Computed values

TaPd2 in Immm by r²SCAN+rVV10 → plasma energy along the a direction 6.56 eV, ω<sub>p</sub> (E ∥ b) 3.84 eV, c-axis plasma energy ħω_p 6.13 eV, highest Drude plasma frequency along any direction 6.56 eV
Ba<sub>9</sub>Pb<sub>16</sub>Zr<sub>6</sub>Ti<sub>2</sub>O<sub>25</sub>Se<sub>2</sub>S<sub>14</sub> in Fmm2 by r²SCAN → volume per atom 20.1 A^3/atom
TlIn<sub>2</sub>S<sub>4</sub> in I-4 by r²SCAN → density 4.66 g/cc, energy relative to competing phases 129 meV/atom, E<sub>coh</sub> per atom 3.22 eV per atom, total density of states (TDOS) at E<sub>F</sub> 0.49 per eV per atom
anti-rutile Ti<sub>2</sub>N by GGA-PBEsol → net magnetization 0.00 Bohr magnetons per atom
SnGeTe<sub>2</sub> in R3m by r²SCAN → density 5.63 g/cc, energy relative to competing phases 11 meV/atom, E<sub>coh</sub> per atom 3.07 eV per atom
Cu2In2TeS3 in C2 by HSE → calculated energy band gap 1.07 eV
BaCa(O<sub>2</sub>)<sub>2</sub> in P-1 by PBE0 → ε<sub>inf</sub> 3.08, frequency of the lowest Γ-point optical mode 99 cm⁻¹, highest phonon frequency at Γ with the non-analytical term correction 995 cm⁻¹
MgMo2N2S2 in P-3m1 by HSE → E<sub>f</sub> -0.88 eV per atom
NaAlSn5 in P1 by r²SCAN+rVV10 → E<sub>f</sub> -0.07 eV per atom
LiNiPO<sub>4</sub> in Imma by derived from harmonic phonons (r²SCAN+U, with PBEsol+U's Born charges) → C<sub>V</sub>/V (r2SCAN+U, harmonic, T = 298 K) 3.10 MJ/(m³·K)
Sc<sub>3</sub>Ti<sub>3</sub>Fe<sub>5</sub>Cu<sub>3</sub>Sn<sub>4</sub>Sb<sub>2</sub> in P3m1 by r²SCAN → density 7.06 g/cc, E<sub>coh</sub> per atom 4.33 eV per atom, total density of states (TDOS) at E<sub>F</sub> 0.37 per eV per atom
LuBO<sub>3</sub> in C2/c, temperature: 300 by r²SCAN → directionally averaged lattice thermal conductivity κ<sub>l</sub> at 300 K for a monoisotopic composition (Peierls–Boltzmann equation, r2SCAN) 4.28 W m⁻¹ K⁻¹, four-phonon contribution to the total scattering rate of heat-carrying phonons at 300 K (BTE, r2SCAN) 7.0 %, phonon mean free path at 50% cumulative lattice thermal conductivity at 300 K (BTE, r2SCAN) 88.7 nm
InBi in P4/nmm by r²SCAN+rVV10 → net magnetization 0.00 Bohr magnetons per atom
antiperovskite Ni<sub>3</sub>ZnN by r²SCAN, from the optical spectrum → conduction-electron plasma energy 3.73 eV
Y5SiTe5 in C2/m by r²SCAN+rVV10 → density 5.48 g/cc, energy relative to competing phases 0 meV/atom, E<sub>coh</sub> per atom 5.11 eV per atom, total density of states (TDOS) at E<sub>F</sub> 0.22 per eV per atom
CaSn4Te5 in R-3m by HSE → calculated energy band gap 0.57 eV